Formula & Symmetry & System & Functional & Density of states N(E) averaged over approximately E$_F$ ± 0.4 eV [states/eV per atom] \\
\hline
Ti$_3$NbC$_4$ & Pm$\bar{3}$m & - & DFT-PBE & 0.246 \\
tetragonal WSi$_2$ & - & - & AM05 & 0.126 \\
rock-salt HfN & Fm$\bar{3}$m & P on the N site, 1 out of 16 & DFT-PBE & 0.303 \\
In$_4$Te$_3$ & R$\bar{3}$m & neutral In vacancy (next to 6 Te), 28-atom simulation cell & DFT-PBEsol & 0.407 \\